Calculated properties

DFT-LDA gives In2Ga2Se3S (space group Fmm2) (remark: doubtful: it includes the strain energy of another functional's geometry) a formation energy of -0.47 eV atom⁻¹.

EAM (force field) predicts that Ti6MoCo5 (space group No. 65) has an arithmetic mean of the Voigt and Reuss shear moduli of 34.34 GPa, a Hill-averaged Young's modulus of 94.53 GPa, a Poisson's ratio (Voigt–Reuss–Hill average) of 0.377, a longitudinal sound velocity vl (polycrystalline) of 5.221 km s⁻¹, an isotropic aggregate VS of 2.324 km s⁻¹ and a ΘD (elastic) of 318.3 K.

HSE06 hybrid DFT gives K3TaSe2Po2 (space group Fmm2) a theoretical widest DOS gap near the Fermi level EF of 1.995 eV and a theoretical highest occupied to lowest unoccupied eigenvalue gap of 1.995 eV.

TASK predicts that a 2D sheet of BiSb3S2Te4 (space group No. 6) (thickness 1 layer) has a theoretical band gap of 1.47 eV.

SCAN+rVV10 gives Pd3Ni(0001) surface (space group No. 194) (slab thickness = 8.8 Å) a largest atomic spin magnetic moment of 1.358 μB.

optPBE-vdW predicts that neutral Va_Al in AlBrI2 (space group No. 8) (vs. pure elements, 36 atoms/cell) (remark: doubtful: it includes the strain energy of another functional's geometry) has a formation energy E_f of 4.03 eV.

DFT (PBEsol) predicts that a neutral Pd-on-Au antisite in Fe2Pd5Au (space group Pbam) (32-atom cell) has an electronic density of states near the Fermi level (within about 0.4 eV) of 1.042 states/eV per atom, a DOS spin polarization near EF of -59.33 %, a M_tot per cell of 33.63 μB and a largest atomic spin magnetic moment of 3.338 μB.

DFT (PBEsol) gives Nb2WTiO8(100) surface (space group No. 65) (slab thickness = 10.2 Å) a surface energy per unit area of 0.95 J m-2.

HSEsol gives La2PtPd2 (space group Immm) a theoretical band gap of 0.00 eV.

rVV10 gives SnPtS3Se (space group Cm) a bulk modulus B of 41 GPa.

r2SCAN meta-GGA predicts that Sr2Ni2SnSi3 (space group Cm) has an average volume per atom of 19.7 A^3/atom.

HSE06 hybrid DFT gives W_Ti in Mg2TiPd9 (space group No. 123) (on 1 of 4 sublattice sites) (remark: doubtful) a ΔE_sub of 2.16 eV.

r2SCAN meta-GGA predicts that Au3Ag7(110) surface (space group No. 12) (slab thickness = 7.8 Å) has a surface energy per unit area of 1.09 J m-2.

r2SCAN meta-GGA predicts that Co_Ga in rock-salt GaN (space group No. 225) (25% Co doping) has a unit-cell parameter a of 4.171 angstrom, a doped-site bond distance d_avg, averaged over the 6 nearest neighbours of 2.085 angstrom and a ΔV/V (per-atom volumes) of -3.264 %.

r2SCAN meta-GGA predicts that a (001) film of Co2Pt (about 11 Å thick, with Rh for the outermost Co) has a theoretical band gap of 0.00 eV.

DFT (PBEsol) gives BeTlCl3 (space group No. 12) an average volume per atom of 24.5 A^3/atom.